Simulation summary

crystal; symmetry; theory; result
Sr2Ir2Zn; Immm; DFT (r2SCAN); "reflectance dip wavelength 440 nm; reflectance at the local minimum of the reflection spectrum 42 %"
As1 Cd1 O5 Tl1; C2/c, no. 15; DFT (r2SCAN); "shortest As–O distance 1.69 angstrom; shortest Tl–O distance 2.06 angstrom; shortest Cd–O distance 2.12 angstrom"
Ba9 H1 In4; I4/m, no. 87; DFT (r2SCAN); "C11 28.3 GPa; C12 15.6 GPa; C13 11.9 GPa; C33 35.2 GPa; C44 10.8 GPa; C66 5.8 GPa"
C1 Zn2 Zr4; Fd-3m, no. 227; DFT (r2SCAN); "main component Vzz of the EFG tensor at Zn 3.61 ×10²¹ V/m²; EFG asymmetry parameter η at the Zn site 0.00; Zn quadrupolar coupling constant CQ (absolute value) 10.6 MHz; highest Zn NQR frequency 3.19 MHz; main component Vzz of the EFG tensor at C -0.04 ×10²¹ V/m²; EFG asymmetry parameter η at the C site 0.00"
RbPuSn2F8; P2/m; r2SCAN+rVV10; "mean Rb Bader volume 24.2 Å³; mean Pu Bader volume 17.9 Å³; mean Sn Bader volume 21.9 Å³; mean F Bader volume 14.9 Å³"
C13H15CuN3O5; Pc, no. 7; r2SCAN+rVV10; "average Bader charge of N -1.31 e; average Bader charge of H 0.16 e; average Bader charge of Cu 1.19 e; average Bader charge of C 0.51 e; average Bader charge of O -1.26 e"
Au6 Ca1 Ge2; P4/mmm, no. 123; DFT (r2SCAN); ΔEf -0.26 eV/atom
As1 P2 Sr2 Zn2; C2/m, no. 12; DFT (r2SCAN); "theoretical change in the smallest direct energy gap per unit volumetric strain 0.12 eV; modulus of hydrostatic compression 59.1 GPa"